Computed values

Formula, System, Theory, Remark, "ΔG‡ vs separated reactants (Ge–O and H–O formation, Ge–H and O–O cleavage, transfer of 2 H, 25 °C) [kJ/mol]"
aqueous oxidation of the Ge-H bond of GeH2(GeH3)-H (a cluster model of germanium) by peracetic acid with HF, "3 further explicit waters, etchant at 1 mol/L, its parts already together, one-step oxidation", ωB97M-V/SMD//B3LYP-D4, "this method missed its lab check; probably too high, as this functional overestimates saddles with a long O-O bond", 131.2